compound, symmetry, case, functional, remark, result
monoclinic hafnium dioxide, #14, "complex formed by a Ta-on-Hf substitution and a Zr-on-Hf substitution (TaHf–ZrHf), charge +1, atom: Ta with 7 O at 1.94 to 2.21 Å, part of the defect", HSE06 ΔSCF on r2SCAN geometries, "such values missed their lab check, which had only other elements; the frozen core may make Ta's shifts 10 to 20% too large", ΔE_B(Ta 4f) relative to Ta_Hf (q = +1) -0.02 eV
gaseous Ti(NMe2)3(OSiH3), -, name: tris(dimethylamido)(siloxo)titanium, G0W0@ωB97X-D3(BJ)//ωB97X-D3(BJ), not checked against measurements, "ionisation energy of occupied level 1, counted from the highest, degenerate levels grouped 8.2 eV; ionisation energy of occupied level 2, counted from the highest, degenerate levels grouped 8.4 eV; ionisation energy of occupied level 3, counted from the highest, degenerate levels grouped 10.7 eV; ionisation energy of occupied level 4, counted from the highest, degenerate levels grouped 11.1 eV; ionisation energy of occupied level 5, counted from the highest, degenerate levels grouped 11.3 eV; ionisation energy of occupied level 6, counted from the highest, degenerate levels grouped 12.9 eV"
elementary step Al(CH3)2Cl* → Al(CH3)Cl* + CH3* over the Al/Co termination of CoAl(110) after deposition of 14.3 Al atoms per nm², -, surface cell area 0.91 nm², optB88-vdW//rev-vdW-DF2, the same calculation in rev-vdW-DF2 missed its lab check on clean surfaces' barriers; the clean surface's value is doubtful, ΔE_TS relative to the clean surface (gas-phase reference for both) -0.34 eV
amorphous oxide of Ga and Zn in the atomic ratio 1:5, -, "Zn atom (bonded to 4 O; 3.30 Å from the defect) at an O vacancy holding two H (charge 0; as two H on metals; the missing O was bonded to 1 Ga and 3 Zn; nearest metals Ga at 1.6 Å, Zn at 2.1 Å, Zn at 2.2 Å, Zn at 3.0 Å and Zn at 3.5 Å)", LAK on r2SCAN geometries, such values missed their lab check; a learned potential made the glass; includes a lasting rearrangement of the glass, electric quadrupole interaction constant C_Q(⁶⁷Zn) 28.6 MHz
"Ge(100)-(2×1) slab, one OH plus one H per dimer, every OH on the same row side, after F substitution of 1.6 OH per square nanometre", -, 1.28 nm² surface cell, r2SCAN+rVV10, from a provisional projection, "ICOHP_avg,before of retained Ge–Ge back bonds for surface Ge that ends up bonded to 1 added F -5.08 eV; final-state average ICOHP of the unbroken back bonds to Ge of surface Ge atoms having 1 added F neighbors -5.14 eV"
α-Al2O3, R-3c, "Ca on Al's site next to interstitial Cu, charge +1, spin 1/2, about C1 symmetry", PBEsol on HSE06 geometries, -, total spin-up minus spin-down population of the Al atoms 0.00 electrons; total spin-up minus spin-down population of the Ca atoms 0.00 electrons; total spin-up minus spin-down population of the Cu atoms 0.56 electrons; total spin-up minus spin-down population of the O atoms 0.43 electrons
(CH3)3CNH2 adsorbed on Ru(0001) precovered with 2.9 CH2CHCH2 per nm², -, 1.02 nm² cell, rev-vdW-DF2, -, Bader charge on the adsorbate (net) 0.07 e; Δφ on adsorption -0.65 eV; highest unscaled harmonic adsorbate frequency ω_max 3367 cm^-1
amorphous phase of In-Ga-Zn-O with 1:3:6 cation stoichiometry, -, "O atom (neighbours Ga at 1.82 Å (which has 4 O), Ga at 1.83 Å (3 O), Zn at 2.08 Å (4 O); 2.69 Å from the defect) at an O vacancy holding one H (charge +1; as H on metal; the missing O was bonded to 2 Ga and 1 Zn; nearest metals Ga at 1.8 Å, Ga at 1.8 Å, Zn at 2.6 Å, Zn at 3.2 Å and Ga at 3.4 Å)", LAK ΔSCF on r2SCAN geometries, "not checked against measurements; a learned potential made the glass; without the cell's charged background, about 0.2 eV higher per unit of positive charge", "E_B(O 1s) − ⟨E_B(O 1s, defect-free film)⟩ 0.96 eV"